Calculated properties

LDA on r2SCAN+rVV10 geometries predicts that a slab model of the orthorhombic Pca21 HfO<sub>2</sub> (100) surface (free-standing, 6 cation layers) (polar axis: c, adsorbed H<sub>2</sub>O: 1 per face, cell area: 25 Å²) (remark: the same calculation in r2SCAN+rVV10 missed its lab check; the bare film is only metastable) has an E<sub>ads</sub> per H<sub>2</sub>O on the clean slab (negative if exothermic) of -2.524 eV.